First-principles data

r²SCAN gives orthorhombic Sr2SiS4 (Pnma, #62) an energy above the convex hull of 46 meV per atom, a cohesive energy per atom of 4.64 eV/atom and a theoretical density of 3.22 g/cm^3. In the lab, Sr2SiS4 (monoclinic, P21/m) shows a density of 3.23 g/cm³ (X-ray density). r2SCAN+rVV10 predicts that monoclinic Tl2ThSnS4 (P2/m, #10) has an energy above the convex hull of 49 meV per atom, a cohesive energy per atom of 4.48 eV/atom, a theoretical density of 6.67 g/cm^3 and a DFT+SOC formation energy of -1.084 eV/atom.